First-principles data

With r2SCAN, we obtain for monoclinic Ga2O3 (+2% uniaxial strain along [010]) a unit-cell edge length a of 12.13 Å, a b-axis lattice constant of 3.100 Å, a lattice constant c of 5.811 Å, a density of 5.874 g/cm^3, a mean NN distance of 1.862 Å and a d_min(O–first shell) of 1.834 Å. In experiments on Ga2O3 (C2/m), a = 4.982, c = 13.433 Å (298 K, on the paper's own axes). In experiments on unstrained Ga2O3 (β, C2/m), the density is 5.95 g/cm³.

With PBEsol, we obtain for W5Nb3 (No. 6) an electrical resistivity at 300 K of 48 micro-ohm cm.

With PBEsol, we obtain for SnSi3 (No. 44) (+1.6% uniaxial strain along [001], other dimensions held) a lowest zone-centre optic mode frequency (negative when imaginary) of 43.33 cm⁻¹.

With PET-OMAD-S (machine-learned potential), we obtain for Ti2Co (I4/mcm) a maximum zone-centre phonon frequency ω_max of the modelled cell of 269.6 cm⁻¹.